Simulation summary

- AlH(CH3)Br/Al3Ti(110) (Al-terminated): rev-vdW-DF2 (remark: this method missed its lab check on binding energies) harmonic Gibbs free energy of adsorption at 10 Pa and 200 °C -0.50 eV, harmonic Gibbs free energy of adsorption at 10 Pa and 300 °C -0.23 eV, harmonic Gibbs free energy of adsorption at 10 Pa and 400 °C 0.03 eV
- CH2NH/NbSi2(10-12) (Si-terminated): optB88-vdW//rev-vdW-DF2 (remark: the same calculation in rev-vdW-DF2 missed its lab check on binding energies) harmonic Gibbs free energy of adsorption at 10 Pa and 200 °C -0.50 eV, harmonic Gibbs free energy of adsorption at 10 Pa and 300 °C -0.23 eV, harmonic Gibbs free energy of adsorption at 10 Pa and 400 °C 0.04 eV
- surface-bound C2H2 on (210)-oriented TiSi (silicon termination, axial lengths b < c < a): rev-vdW-DF2 (remark: this method missed its lab check on binding energies) harmonic Gibbs free energy of adsorption at 10 Pa and 200 °C -1.30 eV, harmonic Gibbs free energy of adsorption at 10 Pa and 300 °C -1.04 eV, harmonic Gibbs free energy of adsorption at 10 Pa and 400 °C -0.78 eV
- Cu(hfac)2 adsorbed on Cu(111), hfac: hexafluoroacetylacetonate: rev-vdW-DF2 (remark: this method missed its lab check on binding energies) harmonic Gibbs free energy of adsorption at 10 Pa and 200 °C -0.31 eV, harmonic Gibbs free energy of adsorption at 10 Pa and 300 °C -0.03 eV, harmonic Gibbs free energy of adsorption at 10 Pa and 400 °C 0.24 eV